Computed values

compound & case & theory & remark & result \\
\hline
reaction Si(OH)$_3$-SiH$_2$F + F⁻ (Si-Si cleavage, aqueous, Si cluster model) & associative pathway, 3 additional explicit waters, etchant concentration 1 mol/L & PBE0-D3(BJ)/SMD//B3LYP-D4 & this method missed its lab check & reactant-complex free energy at 25 °C, referenced to the free reactants 7.9 kJ/mol; ΔG‡(TS1) vs. separated reactants (Si–F formation, 25 °C) 35.2 kJ/mol; G$_{rel}$ of the intermediate (adduct, 25 °C, separated reactants as reference) 22.0 kJ/mol; G(TS2) − G(separated reactants) for Si–Si cleavage with H transfer at 25 °C 51.8 kJ/mol; relative Gibbs energy of the post-reaction complex (25 °C, separated reactants as zero) -79.8 kJ/mol \\
the aqueous cleavage of the Si-O bond of Si(NH2)2(OH)-OSiH3 (a cluster model of silicon oxynitride) by H3PO4 with H3O⁺ & 3 further explicit waters, etchant at 1 mol/L, its parts already together, associative path & ωB97M-V/C-PCM//B3LYP-D4 & this method missed its lab check & reactant-complex free energy at 25 °C, referenced to the free reactants -15.5 kJ/mol; G(TS1) − G(separated reactants) for Si–O bond formation with H transfer at 25 °C -6.6 kJ/mol; ΔG for forming the first intermediate, an adduct, from the separate reactants at 25 °C -29.6 kJ/mol; free energy of the hydrogen-transfer transition state TS2 with respect to the isolated reactants at 25 °C -13.1 kJ/mol; second-intermediate free energy referenced to the free reactants (adduct, 25 °C) -25.8 kJ/mol; G(TS3, H transfer) − G(isolated reactants) at 25 °C -2.5 kJ/mol \\
wet-chemical oxidation of the Ge–Ge bond in the germanium model GeH$_2$(OH)-GeH$_3$ with aqueous H$_2$SO$_5$ as the oxidant & 3 extra waters included explicitly, relative to the preassociated etchant at 1 M, multistep oxidation path & ωB97M-V/C-PCM//B3LYP-D4 & this method missed its lab check & reactant-complex free energy at 25 °C, referenced to the free reactants 3.1 kJ/mol; ΔG‡(TS1) vs. separated reactants (Ge–O formation, 25 °C) 25.6 kJ/mol; ΔG for forming the first intermediate, an adduct, from the separate reactants at 25 °C 23.0 kJ/mol; free energy of the hydrogen-transfer transition state TS2 with respect to the isolated reactants at 25 °C 22.8 kJ/mol; second-intermediate free energy referenced to the free reactants (adduct, 25 °C) 12.3 kJ/mol; relative Gibbs energy of the post-reaction complex (25 °C, separated reactants as zero) -380.1 kJ/mol \\
aqueous Al(OH)$_2$(H$_2$O)-OAl(OH)$_2$(H$_2$O) + H$_2$O$_2$ reaction (Al–O cleaved, etchant O–O bond preserved, Al$_2$O$_3$ cluster model) & 3 extra explicit H2O, [etchant] = 1 M, incoming ligand coordinates to the metal first & r2SCAN-D4/SMD//B3LYP-D4 & this method missed its lab check; includes the metal's uptake of water; the metal may hold too few waters; forms with a further bridge, which can be much lower, were left out & reactant-complex free energy at 25 °C, referenced to the free reactants -23.5 kJ/mol; relative free energy of the bond-intact second intermediate bearing a new non-aqua ligand on the metal (25 °C, sum of isolated reactants set to zero) -18.6 kJ/mol; relative Gibbs energy of TS3 (Al-O scission and H transfer, 25 °C, separated reactants = 0) 20.3 kJ/mol \\
cleavage of the Si–O bond by HF in water for the Si(OH)$_2$F-OSiH$_3$ cluster model of SiO$_2$ & associative pathway, 6 additional explicit waters, etchant concentration 1 mol/L & ωB97M-V/SMD//B3LYP-D4 & this method missed its lab check & reactant-complex free energy at 25 °C, referenced to the free reactants 17.4 kJ/mol; ΔG‡(TS1) vs. separated reactants (Si–F formation, 25 °C) 33.4 kJ/mol; ΔG for forming the first intermediate, an adduct, from the separate reactants at 25 °C 15.3 kJ/mol; free energy of the hydrogen-transfer transition state TS2 with respect to the isolated reactants at 25 °C 33.9 kJ/mol; second-intermediate free energy referenced to the free reactants (adduct, 25 °C) 30.9 kJ/mol; Gibbs free energy of TS3 (Si-O bond cleavage) relative to the separated reactants at 25 °C 33.0 kJ/mol \\
H$_2$SO$_5$ oxidation of the Si–H bond in Si(OSiH$_3$)(SiH$_3$)$_2$-H in water (cluster model of native oxide on Si) & extra explicit H2O: 3, etchant: 1 M and preassociated, oxidation: single-step & PBE0-D3(BJ)/SMD//B3LYP-D4 & this method missed its lab check & reactant-complex free energy at 25 °C, referenced to the free reactants 27.4 kJ/mol; transition-state Gibbs free energy relative to separated reactants, Si-O and H-O formation, Si-H and O-O cleavage and H transfer at 25 °C 120.9 kJ/mol; relative Gibbs energy of the post-reaction complex (25 °C, separated reactants as zero) -421.3 kJ/mol \\
the aqueous cleavage of the Si-H bond of Si(GeH3)3-H (a cluster model of SiGe) by NH2O⁻ & 3 further explicit waters, etchant at 1 mol/L, associative path & PBE0-D3(BJ)/SMD//B3LYP-D4 & this method missed its lab check & reactant-complex free energy at 25 °C, referenced to the free reactants 28.5 kJ/mol; G$_{rel}$ of the intermediate (adduct, 25 °C, separated reactants as reference) 10.7 kJ/mol; Gibbs free energy of TS2 (Si–H bond cleavage with H transfer) relative to the separated reactants at 25 °C 74.5 kJ/mol; relative Gibbs energy of the post-reaction complex (25 °C, separated reactants as zero) -24.6 kJ/mol \\
silicon nitride wet-etch step in which H2O cleaves the Si-N bond of the model cluster Si(OH)$_3$-NHSiH$_3$ in aqueous solution & model with 6 extra explicit waters, reacting associatively in pure water & ωB97M-V/C-PCM//B3LYP-D4 & this method missed its lab check & reactant-complex free energy at 25 °C, referenced to the free reactants 7.8 kJ/mol; ΔG‡(TS1) vs. separated reactants (Si–O formation, 25 °C) 73.8 kJ/mol; G$_{rel}$ of the intermediate (adduct, 25 °C, separated reactants as reference) 73.8 kJ/mol; ΔG of TS2 vs. separated reactants (Si–N cleavage, 25 °C) 78.4 kJ/mol; relative Gibbs energy of the post-reaction complex (25 °C, separated reactants as zero) -18.2 kJ/mol \\
SiH(CH$_3$)$_2$-OSiH$_3$ cluster (model of a silylated oxide or low-k film) undergoing Si-O bond scission by water in aqueous solution & direct mechanism in pure water, no adduct, 3 extra explicit H2O & DLPNO-CCSD(T)/CBS//B3LYP-D4 plus ωB97M-V/SMD solvation & this method missed its lab check & reactant-complex free energy at 25 °C, referenced to the free reactants 26.4 kJ/mol; Gibbs energy at 25 °C of the activated complex (forming Si···O, breaking Si···O, transfer of 4 H) minus that of the isolated reactants 135.6 kJ/mol; relative Gibbs energy of the post-reaction complex (25 °C, separated reactants as zero) 33.9 kJ/mol \\
breaking of the Si-O bond in a cluster model of SiO$_2$, Si(OSiH$_3$)(OH)$_2$-OSiH$_3$, on reaction with OH⁻ in the aqueous phase & no extra explicit waters, [etchant] = 1 mol/L, by an associative mechanism & ωB97M-V/SMD//B3LYP-D4 & this method missed its lab check; with so few waters the separated reactants lie too high, so the etchant seems too reactive & reactant-complex free energy at 25 °C, referenced to the free reactants -54.6 kJ/mol; G(TS1) − G(separated reactants) for Si–O bond formation with H transfer at 25 °C 1.3 kJ/mol; G$_{rel}$ of the intermediate (adduct, 25 °C, separated reactants as reference) -51.7 kJ/mol; ΔG of TS2 vs. separated reactants (Si–O cleavage, 25 °C) -24.9 kJ/mol; relative Gibbs energy of the post-reaction complex (25 °C, separated reactants as zero) -47.1 kJ/mol \\
the aqueous oxidation of the Ge-Ge bond of GeH(OH)2-GeH3 (a cluster model of germanium) by H2O2 with HCl & 3 further explicit waters, etchant at 1 mol/L, its parts already together, multistep oxidation & ωB97M-V/SMD//B3LYP-D4 & this method missed its lab check & reactant-complex free energy at 25 °C, referenced to the free reactants 6.2 kJ/mol; first transition-state Gibbs energy referenced to infinitely separated reactants (germanium–oxygen bond formation and 2 hydrogen transfers, 25 °C) 61.7 kJ/mol; G$_{rel}$ of the intermediate (adduct, 25 °C, separated reactants as reference) 28.5 kJ/mol; relative Gibbs energy of the post-reaction complex (25 °C, separated reactants as zero) -373.9 kJ/mol \\
Ga-O bond cleavage by HF in aqueous solution in Ga(OH)$_2$(H$_2$O)-OZn(OH)(H$_2$O)$_2$ (a cluster model for In, Ga, Zn or Sn oxides such as IGZO or ITO) & 3 extra explicit H2O, [etchant] = 1 M, incoming ligand coordinates to the metal first & ωB97M-V/SMD//B3LYP-D4 & this method missed its lab check; includes the metal's uptake of water; the metal may hold too few waters; forms with a further bridge, which can be much lower, were left out & reactant-complex free energy at 25 °C, referenced to the free reactants -40.0 kJ/mol; ΔG‡(TS1) vs. separated reactants (Ga–F formation, 25 °C) -15.0 kJ/mol; Gibbs free energy of the intermediate (bond intact, new non-water ligand on the metal) relative to the separated reactants at 25 °C -34.0 kJ/mol; ΔG of TS2 vs. separated reactants (Ga–O cleavage, 25 °C) -3.9 kJ/mol \\
reaction of the F⁻ anion with Si(GeH$_3$)(OH)$_2$–GeH$_3$ (model compound for SiGe) that cleaves the Si–Ge linkage in water & associative pathway, 2 additional explicit waters, etchant concentration 1 mol/L & ωB97M-V/C-PCM//B3LYP-D4 & this method missed its lab check & reactant-complex free energy at 25 °C, referenced to the free reactants -2.2 kJ/mol; ΔG‡(TS1) vs. separated reactants (Si–F formation, 25 °C) 14.2 kJ/mol; ΔG for forming the first intermediate, an adduct, from the separate reactants at 25 °C -4.2 kJ/mol; ΔG of TS2 vs. separated reactants (Si–Ge cleavage, 25 °C) -1.3 kJ/mol; ΔG(IM2) relative to isolated reactants (bond cleaved, new group on central atom, T = 25 °C) -21.1 kJ/mol; G(TS3, H transfer) − G(isolated reactants) at 25 °C -13.3 kJ/mol \\
aqueous oxidation of the SiH(OH)-Si back bond at an edge site of an H-capped Si10 cluster modelling silicon (100), by H$_2$O$_2$ with HCl & 3 extra waters included explicitly, relative to the preassociated etchant at 1 M, multistep oxidation path & r2SCAN-D4/SMD//B3LYP-D4 & this method missed its lab check & reactant-complex free energy at 25 °C, referenced to the free reactants 14.9 kJ/mol; G$_{rel}$ of the intermediate (adduct, 25 °C, separated reactants as reference) 52.5 kJ/mol; Gibbs free energy of TS2 (Si–O bond formation, Si–Si and O–O bond cleavage, 2 H transfers) relative to the separated reactants at 25 °C 74.5 kJ/mol; relative Gibbs energy of the post-reaction complex (25 °C, separated reactants as zero) -487.2 kJ/mol \\
wet-chemical oxidation of the Ge–Ge bond in the germanium model GeH(GeH$_3$)(OH)-GeH$_3$ with aqueous H$_2$SO$_5$ as the oxidant & 3 extra waters included explicitly, relative to the preassociated etchant at 1 M, multistep oxidation path & LC-ωPBE-D3(BJ)/SMD//B3LYP-D4 & this method missed its lab check & reactant-complex free energy at 25 °C, referenced to the free reactants 4.3 kJ/mol; ΔG for forming the first intermediate, an adduct, from the separate reactants at 25 °C 15.0 kJ/mol; second-intermediate free energy referenced to the free reactants (adduct, 25 °C) 19.0 kJ/mol; Gibbs energy of the third transition state relative to the separated reactants (2 Ge-O bonds form, Ge-Ge breaks and O-O breaks, 25 °C) 124.7 kJ/mol; relative Gibbs energy of the post-reaction complex (25 °C, separated reactants as zero) -383.6 kJ/mol \\
Si–Si cleavage through H$_3$PO$_4$-assisted water attack on SiH$_2$(OH)-SiH$_3$ (a molecular model of silicon) in aqueous solution & direct reaction in 1 M etchant without forming an adduct, 3 extra explicit solvent waters & r2SCAN-D4/SMD//B3LYP-D4 & this method missed its lab check & reactant-complex free energy at 25 °C, referenced to the free reactants 9.7 kJ/mol; Gibbs free energy of the transition state (Si–O formation, Si–Si cleavage and 3 H transfers) relative to the separated reactants at 25 °C 110.7 kJ/mol; relative Gibbs energy of the post-reaction complex (25 °C, separated reactants as zero) -79.8 kJ/mol \\
Si(GeH$_3$)(OH)$_2$-GeH$_3$ + H$_2$O$_2$ reaction in water (Si–Ge bond oxidation, cluster model of SiGe) & with 1 more explicit water and 1 M etchant, oxidation over multiple steps & LC-ωPBE-D3(BJ)/SMD//B3LYP-D4 & this method missed its lab check & reactant-complex free energy at 25 °C, referenced to the free reactants 25.9 kJ/mol; first transition-state Gibbs energy referenced to infinitely separated reactants (silicon–oxygen bond formation and 2 hydrogen transfers, 25 °C) 116.5 kJ/mol; G$_{rel}$ of the intermediate (adduct, 25 °C, separated reactants as reference) 83.4 kJ/mol; Gibbs energy at 25 °C of the 2nd TS (forming bond Ge–O, breaking bonds Si–Ge and O–O, one hydrogen transfer) minus that of the separated reactants 107.1 kJ/mol; relative Gibbs energy of the post-reaction complex (25 °C, separated reactants as zero) -448.6 kJ/mol \\
cleavage of the Al–N bond by H$_3$PO$_4$ in water for the Al(OH)$_2$(H$_2$O)-NHAl(OH)$_2$(H$_2$O) cluster model of AlN & 3 extra explicit H2O, [etchant] = 1 M, incoming ligand coordinates to the metal first & LC-ωPBE-D3(BJ)/SMD//B3LYP-D4 & this method missed its lab check; includes the metal's uptake of water; the metal may hold too few waters; forms with a further bridge, which can be much lower, were left out & reactant-complex free energy at 25 °C, referenced to the free reactants -29.4 kJ/mol; ΔG‡(TS1) vs. separated reactants (Al–O formation, 25 °C) -11.1 kJ/mol; relative Gibbs energy of the post-reaction complex (25 °C, separated reactants as zero) -109.3 kJ/mol \\
Si–N bond cleavage in the silicon nitride cluster model Si(NH$_2$)F$_2$-NHSiH$_3$ by two HF molecules in aqueous solution & reactants plus 3 explicit H2O, preformed etchant complex conc. 1 M, associative mechanism & PBE0-D3(BJ)/SMD//B3LYP-D4 & this method missed its lab check & reactant-complex free energy at 25 °C, referenced to the free reactants 26.6 kJ/mol; ΔG‡(TS1) vs. separated reactants (Si–F formation, 25 °C) 32.8 kJ/mol; ΔG for forming the first intermediate, an adduct, from the separate reactants at 25 °C -34.7 kJ/mol; Gibbs free energy of TS2 (Si–F bond formation with H transfer) relative to the separated reactants at 25 °C -10.6 kJ/mol; second-intermediate free energy referenced to the free reactants (adduct, 25 °C) -36.6 kJ/mol; Gibbs free energy of the third intermediate (adduct) relative to the separated reactants at 25 °C -103.9 kJ/mol \\
cleavage of the Sn–O bond by HF in water for the Sn(OH)F$_2$-OSn(OH)$_3$ cluster model of SnO$_2$ & 3 extra explicit H2O, [etchant] = 1 M, incoming ligand coordinates to the metal first & ωB97M-V/C-PCM//B3LYP-D4 & this method missed its lab check; includes the metal's uptake of water; the metal may hold too few waters; forms with a further bridge, which can be much lower, were left out & reactant-complex free energy at 25 °C, referenced to the free reactants -124.2 kJ/mol; ΔG‡(TS1) vs. separated reactants (Sn–F formation, 25 °C) -82.9 kJ/mol; Gibbs free energy of the intermediate (bond intact, new non-water ligand on the metal) relative to the separated reactants at 25 °C -176.2 kJ/mol; ΔG of TS2 vs. separated reactants (Sn–O cleavage, 25 °C) -107.9 kJ/mol; relative Gibbs energy of the post-reaction complex (25 °C, separated reactants as zero) -136.5 kJ/mol \\
cleavage of the Si-N bond in Si(NHSiH$_3$)(NH$_2$)$_2$-NH$_2$ (Si3N4 cluster model) by aqueous F⁻ in the presence of NH$_4$⁺ & reactants plus 3 explicit H2O, preformed etchant complex conc. 1 M, associative mechanism & LC-ωPBE-D3(BJ)/SMD//B3LYP-D4 & this method missed its lab check & reactant-complex free energy at 25 °C, referenced to the free reactants 28.3 kJ/mol; ΔG‡(TS1) vs. separated reactants (Si–F formation, 25 °C) 41.3 kJ/mol; G$_{rel}$ of the intermediate (adduct, 25 °C, separated reactants as reference) -17.1 kJ/mol; ΔG of TS2 vs. separated reactants (Si–N cleavage, 25 °C) 9.6 kJ/mol; relative Gibbs energy of the post-reaction complex (25 °C, separated reactants as zero) -53.0 kJ/mol \\
Si–O bond cleavage in Si(OSiH$_3$)(OH)F-OSiH$_3$ (a cluster model of SiO$_2$) by aqueous F⁻ in the presence of NH$_4$⁺ & reactants plus 3 explicit H2O, preformed etchant complex conc. 1 M, associative mechanism & r2SCAN-D4/SMD//B3LYP-D4 & this method missed its lab check & reactant-complex free energy at 25 °C, referenced to the free reactants 10.3 kJ/mol; ΔG for forming the first intermediate, an adduct, from the separate reactants at 25 °C 0.4 kJ/mol; second-intermediate free energy referenced to the free reactants (adduct, 25 °C) 60.0 kJ/mol; Gibbs free energy of TS3 (Si-O bond cleavage) relative to the separated reactants at 25 °C 62.3 kJ/mol; relative Gibbs energy of the post-reaction complex (25 °C, separated reactants as zero) 9.6 kJ/mol \\
the aqueous oxidation of the Si-H bond of SiH2(GeH3)-H (a cluster model of SiGe) by H2SO5 & 3 further explicit waters, etchant at 1 mol/L, its parts already together, one-step oxidation & LC-ωPBE-D3(BJ)/SMD//B3LYP-D4 & this method missed its lab check & reactant-complex free energy at 25 °C, referenced to the free reactants 28.9 kJ/mol; free energy barrier from the separated reactants at 25 °C for forming Si–O and H–O bonds and breaking Si–H and O–O bonds with transfer of 2 H 160.2 kJ/mol; relative Gibbs energy of the post-reaction complex (25 °C, separated reactants as zero) -407.6 kJ/mol \\
aqueous H$_2$O$_2$ + HCl oxidation of the Ge–H bond of GeH$_3$-H & extra explicit H2O: 3, etchant: 1 M and preassociated, oxidation: single-step & PBE0-D3(BJ)/SMD//B3LYP-D4 & this method missed its lab check & reactant-complex free energy at 25 °C, referenced to the free reactants 21.0 kJ/mol; ΔG(separated reactants → TS, 25 °C) for concerted formation of Ge–O and H–O and cleavage of Ge–H and O–O 109.4 kJ/mol; relative Gibbs energy of the post-reaction complex (25 °C, separated reactants as zero) -359.7 kJ/mol \\
cleavage of the Si–O bond by H$_3$PO$_4$ in water for the Si(OH)$_2$F-OSiH$_3$ cluster model of SiO$_2$ & no extra explicit waters, [etchant] = 1 mol/L, by an associative mechanism & DLPNO-CCSD(T)/CBS//B3LYP-D4 plus ωB97M-V/SMD solvation & this method missed its lab check & reactant-complex free energy at 25 °C, referenced to the free reactants 15.2 kJ/mol; ΔG‡(TS1) vs. separated reactants (Si–O formation, 25 °C) 43.8 kJ/mol; ΔG for forming the first intermediate, an adduct, from the separate reactants at 25 °C 38.9 kJ/mol; free energy of the hydrogen-transfer transition state TS2 with respect to the isolated reactants at 25 °C 67.4 kJ/mol; second-intermediate free energy referenced to the free reactants (adduct, 25 °C) 59.6 kJ/mol; Gibbs free energy of TS3 (Si-O bond cleavage) relative to the separated reactants at 25 °C 60.6 kJ/mol \\
the aqueous cleavage of the Si-O bond of Si(OSiH3)F2-OSiH3 (a cluster model of SiO2) by F⁻ & 2 further explicit waters, etchant at 1 mol/L, associative path & DLPNO-CCSD(T)/CBS//B3LYP-D4 plus ωB97M-V/SMD solvation & this method missed its lab check & reactant-complex free energy at 25 °C, referenced to the free reactants 38.4 kJ/mol; ΔG for forming the first intermediate, an adduct, from the separate reactants at 25 °C -22.7 kJ/mol; Gibbs energy of the Si–O bond-forming transition state (TS2) at 25 °C measured from the reactants at infinite separation 8.5 kJ/mol; second-intermediate free energy referenced to the free reactants (adduct, 25 °C) 8.9 kJ/mol; ΔG(TS3, 2 H transfers) vs. separated reactants at 25 °C 54.3 kJ/mol; Gibbs free energy of the third intermediate (adduct) relative to the separated reactants at 25 °C 33.9 kJ/mol \\
the aqueous oxidation of the Si-H bond of Si(GeH3)3-H (a cluster model of SiGe) by H2SO5 & 3 further explicit waters, etchant at 1 mol/L, its parts already together, one-step oxidation & PBE0-D3(BJ)/SMD//B3LYP-D4 & this method missed its lab check & reactant-complex free energy at 25 °C, referenced to the free reactants 29.8 kJ/mol; free energy barrier from the separated reactants at 25 °C for forming Si–O and H–O bonds and breaking Si–H and O–O bonds with transfer of 2 H 103.2 kJ/mol; relative Gibbs energy of the post-reaction complex (25 °C, separated reactants as zero) -395.3 kJ/mol \\
HF attack on the Si–H bond of SiH$_3$-H in aqueous solution, with H$_3$O⁺ present & direct reaction with 1 M pre-associated etchant without forming an adduct, 3 extra explicit solvent waters & DLPNO-CCSD(T)/CBS//B3LYP-D4 plus ωB97M-V/SMD solvation & this method missed its lab check & reactant-complex free energy at 25 °C, referenced to the free reactants 30.2 kJ/mol; Gibbs energy of activation Δ‡G from separated reactants (silicon–fluorine bond formation, silicon–hydrogen bond cleavage and 3 hydrogen transfers, T = 25 °C) 104.5 kJ/mol; relative Gibbs energy of the post-reaction complex (25 °C, separated reactants as zero) -54.8 kJ/mol \\
the aqueous cleavage of the Ge-Ge bond of GeH2(GeH3)-GeH3 (a cluster model of germanium) by HF & 4 further explicit waters, etchant at 1 mol/L, direct path with no adduct & PBE0-D3(BJ)/SMD//B3LYP-D4 & this method missed its lab check & reactant-complex free energy at 25 °C, referenced to the free reactants 26.2 kJ/mol; relative Gibbs energy of the post-reaction complex (25 °C, separated reactants as zero) 51.5 kJ/mol \\
SiF$_3$-N(SiH$_3$)$_2$ + H$_3$O⁺ acid hydrolysis reaction in water (Si–N cleavage, silicon nitride cluster model) & associative pathway, 2 additional explicit waters, etchant concentration 1 mol/L & DLPNO-CCSD(T)/CBS//B3LYP-D4 plus ωB97M-V/SMD solvation & this method missed its lab check & reactant-complex free energy at 25 °C, referenced to the free reactants 39.6 kJ/mol; ΔG‡(TS1) vs. separated reactants (Si–O formation, 25 °C) 68.7 kJ/mol; ΔG for forming the first intermediate, an adduct, from the separate reactants at 25 °C 68.3 kJ/mol; free energy of the hydrogen-transfer transition state TS2 with respect to the isolated reactants at 25 °C 83.0 kJ/mol; second-intermediate free energy referenced to the free reactants (adduct, 25 °C) 47.3 kJ/mol; Gibbs free energy of the third intermediate (adduct) relative to the separated reactants at 25 °C 39.4 kJ/mol \\
the aqueous cleavage of the Si-Ge bond of SiH2(OH)-GeH3 (a cluster model of SiGe) by OH⁻ with N(CH3)4⁺ & 3 further explicit waters, etchant at 1 mol/L, its parts already together, associative path & ωB97M-V/SMD//B3LYP-D4 & this method missed its lab check & reactant-complex free energy at 25 °C, referenced to the free reactants -23.1 kJ/mol; G(TS1) − G(separated reactants) for Si–O bond formation with H transfer at 25 °C 27.4 kJ/mol; ΔG for forming the first intermediate, an adduct, from the separate reactants at 25 °C -5.4 kJ/mol; ΔG of TS2 vs. separated reactants (Si–Ge cleavage, 25 °C) -4.0 kJ/mol; ΔG(IM2) relative to isolated reactants (bond cleaved, new group on central atom, T = 25 °C) -44.4 kJ/mol; G(TS3, H transfer) − G(isolated reactants) at 25 °C -25.2 kJ/mol \\
reaction of Si(OSiH$_3$)F$_2$–OSiH$_3$ (model compound for SiO$_2$) with H$_3$PO$_4$ and the H$_3$O⁺ ion that cleaves the Si–O linkage in water & reactants plus 3 explicit H2O, preformed etchant complex conc. 1 M, associative mechanism & LC-ωPBE-D3(BJ)/SMD//B3LYP-D4 & this method missed its lab check & reactant-complex free energy at 25 °C, referenced to the free reactants 32.0 kJ/mol; ΔG‡(TS1) vs. separated reactants (Si–O formation, 25 °C) 62.7 kJ/mol; second-intermediate free energy referenced to the free reactants (adduct, 25 °C) 50.8 kJ/mol; Gibbs free energy of the third intermediate (adduct) relative to the separated reactants at 25 °C 62.7 kJ/mol; Gibbs free energy of TS3 (Si-O bond cleavage) relative to the separated reactants at 25 °C 70.7 kJ/mol \\